DFT results

aqueous-phase rupture of the Si-H bond of the Si model Si(SiH3)F2-H by HF2⁻ accompanied by NH4⁺, associative mechanism, 3 additional explicit waters, preformed etchant complex at 1 mol/L by ωB97M-V/C-PCM//B3LYP-D4 (remark: this method missed its lab check; the change with temperature is unreliable) → per-bond log10 TST rate (rate in s⁻¹) for 1 M preassociated etchant at T = 80 °C 5.1
Ti–O bond scission in Ti(OH)F2-OTi(OH)3, a molecular model of TiO2, via acidic hydrolysis with H3O⁺ in water, hydrolysis reaction, 3 additional explicit waters, etchant concentration 1 mol/L by LC-ωPBE-D3(BJ)/SMD//B3LYP-D4 (remark: this method missed its lab check; the change with temperature is unreliable; the metal has fewer neighbors than in many solids, so may react far more easily than its film; the metal may hold too few waters; ωB97M-V's barriers on metals are below measured ones; forms with a further bridge, which can be much lower, were left out) → common logarithm of the transition-state theory (TST) rate per bond per second in 1 molar etchant at 80 °C 6.5, common logarithm of the transition-state theory (TST) rate per bond per second in 1 molar etchant at 160 °C 7.2